Simulation summary

Ca7H12Cl2 (P-6) / G₀W₀@r²SCAN / theoretical least direct gap by G0W0 with spin-orbit coupling: 6.32 eV / theoretical excess of the least direct gap over the band gap by G0W0 with spin-orbit coupling: 0.24 eV